Calculated properties

The band of the bend of SiH bonded to Ge and two Si (2 modes per cell) at the reacting site before the step H* + H* → H2(g) (at two bonded surface atoms (Ge-H and Ge-H)) on H-covered Si(110) (1.3 nm² cell) was studied in rev-vdW-DF2 (remark: not checked against measurements), where its infrared intensity I$_⊥$ (per cell, field perpendicular to the surface plane) equals 0.9 km/mol.
Within r²SCAN+rVV10, a free-standing (101) slab of polar orthorhombic (Pca21) Hf$_{0.5}$Zr$_{0.5}$O$_2$ with 8 cation layers (polar axis c, Hf and Zr in alternate planes, 1×2 cell, with 1 × (O²⁻ added on the positive face and O²⁻ taken off on the negative face) per 74 Å² cell) (remark: not checked against measurements) is found to have an effective coordination number CN_eff for cation plane 1, starting from the surface with positive polarization charge of 4.9, an effective coordination number CN_eff for cation plane 2, starting from the surface with positive polarization charge of 6.2, an effective coordination number CN_eff for cation plane 3, starting from the surface with positive polarization charge of 6.7, an effective coordination number CN_eff for cation plane 4, starting from the surface with positive polarization charge of 6.8, an effective coordination number CN_eff for cation plane 5, starting from the surface with positive polarization charge of 6.8 and an effective coordination number CN_eff for cation plane 6, starting from the surface with positive polarization charge of 6.7.
Te incorporated on the O sublattice (TeO) in bixbyite In$_2$O$_3$ (net spin 0 μB at charge +4 and 1 μB at charge +3) was studied in HSE (remark: it has rearranged away from the named sites; one charge is never the lowest (negative U); from an extrapolated curve; such values missed their lab check), where its structural relaxation energy of the q = +3 state from the atomic positions of the q = +4 state equals 1.13 eV and its Huang–Rhys factor for lattice relaxation after the charge-state change +4 → +3, evaluated in charge state +3 equals 49.
Within DD-PBE0 on HSE06 geometries, Ru incorporated on the Ga sublattice (RuGa) in wurtzite GaN (space group P6$_3$mc, hexagonal) (charge 0, spin 1/2, about Cs symmetry, nucleus: Ga with 4 N at 1.94 to 1.96 Å, 3.11 Å from the atom with the most spin, mean of 2 alike) is found to have an e²qQ/h for ⁶⁹Ga of -4.38 MHz and an integrated spin magnetization in the atom's Voronoi volume of 0.001 electrons.
InAlP$_2$ (space group P-4m2) in which Mg replaces 6.25% of the In atoms (6.8×10²⁰ cm⁻³) (ordered alloy, periodic array of neutral dopants, at the undoped r2SCAN lattice, no spin-orbit coupling) was studied in LAK on r²SCAN geometries (remark: not checked against measurements), where its Fermi level position below the VBM in a rigid-band model of the undoped host with the same number of holes equals 0.201 eV and its g(E$_F$) of the undoped host in the rigid-band model at equal hole concentration equals 7e+21 per eV per cm³.
Within PBE0-D3(BJ) on r²SCAN+rVV10 geometries, the reaction Al-O + HCl → Al-Cl + H-O of one molecule with one Al-O bond in amorphous phase of Al$_3$O$_3$N (at one 1.76 Å bond picked as typical, with the attacked Al bonded to 2 O and 2 N, and the leaving O to 3 Al at angles of 93° and 137° to the bond) (remark: a learned potential made the glass; the attacked bond doesn't fully break) is found to have a computed E$_g$ (Γ point, TS) of 5.59 eV and a computed Γ-point electronic gap of the cell in the reaction's final state of 5.65 eV.
The Sc-Cl pair (ScSi–ClC) in 4H-SiC (space group P6$_3$mc, hexagonal) (4H polytype, charge -2, on the C site with 4 Si at 1.88 to 1.90 Å and the Si site with 4 C at 1.88 to 1.89 Å, atom: Sc with 3 C at 2.07 to 2.14 Å and 1 Cl at 2.31 Å, part of the defect) was studied in r²SCAN ΔSCF (remark: such values missed their lab check, which had only other elements), where its initial-state contribution to the Sc 2p core-level shift relative to substitutional Sc on the Si site in charge state -1 equals 0.45 eV.
diffusion of the Ni vacancy along the coincidence interface of NiAl(110) with N-terminated wurtzite AlN(000-1) (matched at 8:11 surface cells, rotated by 12.4°, AlN strained by 3.7% and -2.7%) was studied in r²SCAN (remark: this method missed its lab check; an idealized interface), where its E$_{seg}$ relative to the same defect in bulk NiAl (negative = bound) equals -1.24 eV.
Within ωB97X-D3(BJ), the metathesis reaction Sn(CH$_3$)$_4$ + BH$_3$ → SnH(CH$_3$)$_3$ + BH$_2$CH$_3$ in the gas phase is found to have a d(Sn–H) of the new bond in the first product of 1.72 Å, a Mayer's bond order for the new tin-hydrogen bond in the first-listed product of 0.93, a Sn Hirshfeld charge (first product) of 0.47 e, a B-C bond length in the second product (bond formed by the reaction) of 1.56 Å, a Mayer bond order of the new B-C bond in the second product of 1.16 and a Hirshfeld (stockholder) charge on the second product's B atom of 0.18 e.
Within RPBE//rev-vdW-DF2, the reaction Al(CH3CH(CH2)CH3)(dmap)* → Al(dmap)* + CH3CH(CH2)CH3* on Al-terminated NiAl(100) (dmap: 1-dimethylamino-2-propoxide) (remark: this method puts whole depositions too far uphill) is found to have a reaction energy E$_{rxn}$, non-interacting separate adsorbates of -0.39 eV.
Within HSE06 (partly with r²SCAN force constants) + T-matrix and Boltzmann transport, Si incorporated on the Te sublattice (SiTe) in cubic ZnTe (space group F-43m, cubic) (charge -2, no free-carrier scattering, 1e20 defects/cm³) (remark: the same calculation in r2SCAN missed its lab check on dopants that give free carriers; the defect's scattering is probably a little low; the change in the bonds probably reaches beyond the atoms calculated) is found to have a lattice thermal conductivity at 300 K with defect scattering from force-constant changes only of 14.5 W/mK.
Within B3LYP-D4/C-PCM, the second transition state of OH⁻-induced Si-N bond cleavage, with N(CH$_3$)$_4$⁺ present, in the SiCN cluster model Si(CH$_3$)$_2$(NH$_2$)-NHSiH$_3$ in aqueous solution (3 further explicit waters, etchant at 1 mol/L, its parts already together, associative path; at this point: Si-N breaks and H transfer) is found to have a d(Si–N) for the bond to the leaving group of 2.131 Å and an absolute value of the imaginary frequency of 1072 cm^-1.
single Re atom on suspended single-layer 1T-SnS$_2$ with one V_S in the top face was studied in r²SCAN+rVV10 (remark: this method missed its lab check), where its E$_{TS}$ − E$_{free}$ atom for penetration through the sheet equals -4.09 eV, its energy change on moving one Re atom from the bulk to the transition state for crossing the sheet equals 3.87 eV and its energy difference between the penetration transition state and an adatom on the pristine sheet, positive if the transition state is higher equals 0.63 eV.
Within r²SCAN, a Ga atom (bonded to 4 O; to 5 O without the defect; 3.10 Å from the defect) at interstitial H (charge -1; as a hydroxyl; nearest metals Ga at 2.3 Å, Ga at 2.6 Å, In at 2.7 Å, Ga at 2.8 Å and Ga at 3.1 Å) in amorphous InGaO_x (In/Ga = 1/5) (remark: such values missed their lab check; a learned potential made the glass; metals trap two of the electrons, and in HSE06 such forms are almost never as stable as charge +1) is found to have a ⁷¹Ga NMR quadrupolar coupling parameter C_Q of 18.1 MHz and an electric field gradient asymmetry parameter of 0.53.
Within RPBE//rev-vdW-DF2, Cp abstraction from adsorbed AlH2Cp, giving adsorbed AlH$_2$ and adsorbed Cp, on Al/Rh-terminated RhAl(110) (remark: an adsorbate's ring lies on the surface, and has nearly left its metal) is found to have a reaction barrier measured from the adsorbed reactant of 0.24 eV.
Within RPBE, diffusion of the pair of substitutional As and a vacancy on Si sites along the Σ5 (310)[001] symmetric tilt grain boundary in fluorite CoSi2 (remark: not checked against measurements) is found to have an E$_{seg}$ relative to the same defect in bulk CoSi$_2$ (negative = bound) of -1.46 eV.